Calculated properties

Crystal	Space group	Case	Theory	Remark	Integrated p spin density inside the atomic PAW sphere [electrons]
GaN (gallium nitride)	-	interstitial Be paired with Ga-site Fe, charge +2, spin 5/2, about Cs symmetry, nucleus: Be with 3 N at 1.66 to 1.67 Å and 6 Ga at 2.26 to 2.61 Å, part of the defect, 3.75 Å from the atom with the most spin	DFT-HSE06	-	0.007
MgO (magnesium oxide)	-	Mg-site Na paired with Mg-site Na, charge 0, spin 1, about D2h symmetry, nucleus: O with 5 Mg at 2.04 to 2.12 Å and 1 Na at 2.19 Å, 3.15 Å from the atom with the most spin, mean of 4 alike	DFT-HSE06	HSE06, which gave the structure, may spread the hole too far	0.030
rutile germanium dioxide	-	Ge-site Zn, charge +1, spin 3/2, about C2h symmetry, nucleus: O with 3 Ge at 1.88 to 1.90 Å, 4.8 Å from the atom with the most spin, mean of 2 alike	DFT-HSE06	-	0.026
AlN (aluminum nitride)	-	Al-site Mg paired with Al-site Ge, charge +1, spin 1/2, about Cs symmetry, nucleus: N with 4 Al at 1.89 to 1.90 Å, 2.9 Å from the atom with the most spin, mean of 2 alike	DFT-HSE06	-	0.043
monoclinic ZrO2	P21/c	Cl on O's site next to N on O's site, charge +1, spin 1/2, on the O site with 3 Zr at a mean 2.09 Å and the O site with 3 Zr at a mean 2.09 Å, about C1 symmetry, nucleus: N with 3 Zr at 2.16 to 2.23 Å, part of the defect and with the most spin	DFT-HSE06	this charge is never the stable one	0.522
m-hafnium oxide	-	Hf-site Rh, charge +1, spin 1, about C1 symmetry, nucleus: O with 1 Rh at 1.90 Å and 2 Hf at 2.12 Å, 1.9 Å from the atom with the most spin	DFT-HSE06	-	0.079
corundum (alumina)	-	interstitial Cu paired with Al-site Ga, charge +2, spin 1/2, about C1 symmetry, nucleus: O with 4 Al at 1.89 to 2.07 Å and 1 Cu at 2.04 Å, 2.04 Å from the atom with the most spin	DFT-HSE06	-	0.013
wurtzite ZnO	P63mc	Cu on Zn's site next to Mg on Zn's site, charge 0, spin 1/2, about C1 symmetry, nucleus: O with 3 Zn at 1.96 to 1.97 Å and 1 Cu at 1.99 Å, 1.99 Å from the atom with the most spin	DFT-HSE06	-	0.024
hexagonal lanthanum oxide	P-3m1	La-site Ni, charge +1, spin 2, about Cs symmetry, nucleus: O with 5 La at 2.67 to 2.81 Å and 4 O at 2.96 to 3.03 Å, 3.34 Å from the atom with the most spin	DFT-HSE06	a lower, rearranged state exists	0.687
HfSiO4	I41/amd	N on O's site next to P on Si's site, charge +1, spin 1/2, about Cs symmetry, nucleus: O with 1 P at 1.54 Å and 2 Hf at 2.21 to 2.36 Å, 2.66 Å from the atom with the most spin, mean of 2 alike	DFT-HSE06	-	0.024
ZrSiO4 (zirconium silicate)	I41/amd	silicon–oxygen divacancy, charge -1, spin 1/2, about C1 symmetry, nucleus: O with 1 Si at 1.62 Å and 2 Zr at 2.27 to 2.28 Å, 2.23 Å from the atom with the most spin	DFT-HSE06	this charge is never the stable one	0.067
cubic yttrium oxide	-	O-site N paired with Y-site Ge, charge -1, spin 1/2, on the Y site with 6 O at a mean 2.28 Å, about C1 symmetry, nucleus: O with 1 Ge at 1.95 Å and 3 Y at 2.31 to 2.48 Å, 1.95 Å from the atom with the most spin	DFT-HSE06	this charge is never the stable one	0.074
rutile tin dioxide	-	Sn-site Hg, charge +1, spin 1/2, about C2h symmetry, nucleus: O with 2 Sn at 2.03 to 2.04 Å and 1 Hg at 2.21 Å, with the most spin, mean of 2 alike	DFT-HSE06	-	0.264
zincblende boron nitride	-	B-site Mg paired with N-site C, charge +1, spin 1/2, about C1 symmetry, nucleus: N with 3 B at 1.50 to 1.52 Å and 1 Mg at 1.86 Å, 2.91 Å from the atom with the most spin	DFT-HSE06	probably depends on the cell's size	0.049
c-indium oxide	-	In-site Mg paired with In-site Ge, charge +1, spin 1/2, on the In site with 6 O at a mean 2.18 Å and the In site with 6 O at a mean 2.19 Å, about C1 symmetry, nucleus: O with 1 Mg at 2.09 Å and 3 In at 2.21 to 2.23 Å, 2.53 Å from the atom with the most spin	DFT-HSE06	a lower, rearranged state exists	0.131
beta-silicon nitride	-	Si-on-N antisite paired with Si-site Mg, charge -2, spin 1/2, on the N site with 3 Si at a mean 1.74 Å, about Cs symmetry, nucleus: N with 2 Si at 1.65 to 1.66 Å and 1 Mg at 1.95 Å, 2.8 Å from the atom with the most spin, mean of 2 alike	DFT-HSE06	-	0.032
alpha-quartz silica	P3221	O-site N paired with Si-site Hf, charge +2, spin 1/2, about C1 symmetry, nucleus: O with 2 Si at 1.58 to 1.64 Å, 2.76 Å from the atom with the most spin	DFT-HSE06	-	0.017
sinoite (disilicon dinitride oxide)	-	N-on-O antisite paired with O-site F, charge +1, spin 1/2, about Cs symmetry, nucleus: N with 3 Si at 1.68 to 1.74 Å, 2.64 Å from the atom with the most spin, mean of 2 alike	DFT-HSE06	-	0.032
β-Ga2O3	C2/m	Ca on Ga's site next to a vacancy of O, charge +2, spin 1/2, on the Ga site with 4 O at a mean 1.84 Å and the O site with 3 Ga at a mean 1.91 Å, about C1 symmetry, nucleus: O with 3 Ga at 1.85 to 1.99 Å, 2.58 Å from the atom with the most spin	DFT-HSE06	-	0.102
HfZrO4 (HZO)	Pc	Hf-site Sc paired with O-site F, polar orthorhombic phase, Hf and Zr in alternate (001) planes, charge -1, spin 1/2, on the O site with 2 Hf and 1 Zr at a mean 2.11 Å, about C1 symmetry, nucleus: O with 2 Hf at 2.13 to 2.27 Å and 2 Zr at 2.14 to 2.17 Å, 2.17 Å from the atom with the most spin	DFT-HSE06	-	0.016